compound, case, functional, remark, result
an antiparallel bilayer of GaSe-type AlTe on InSe in AbbA CbbC stacking, "sites lettered from the bottom, anions in capitals, strained to a common lattice", r²SCAN+rVV10, not checked against measurements, energy relative to AbbA BaaB stacking 1.01 meV per unit cell; perpendicular distance between facing atomic planes of neighbouring layers 3.327 angstrom; change in electrostatic potential from the bottom vacuum to the top vacuum 111.9 mV; rigid-layer shear mode frequency 13.0 cm^-1; LB mode frequency (rigid-layer approximation) 22.3 cm^-1; electron transfer between the layers (positive when the upper layer gains electrons) -2.76 ×10¹² cm⁻²
antiparallel bilayer of GaS in AbbA AccA stacking, "sites lettered from the bottom, anions in capitals", DFT (LDA), not checked against measurements, energy relative to AbbA BaaB stacking 51.24 meV per unit cell; perpendicular distance between facing atomic planes of neighbouring layers 3.705 angstrom